{"compound": "CH₃CH₂CH₂CH* → CH₃CH₂CH₂C* + H* on Mo(110)", "method": "rev-vdW-DF2", "remark": "not checked against measurements", "reaction energy with each species adsorbed separately [eV]": -0.67}
{"compound": "reaction Ru(cod)(CO)3* → Ru(cod)(CO)2* + CO* on Ru(0001)", "system": "cod: 1,5-cyclooctadiene", "method": "RPBE//rev-vdW-DF2", "remark": "this method puts whole depositions too far uphill; a ligand is bound by another atom than usual", "reaction energy with each species adsorbed separately [eV]": -0.80}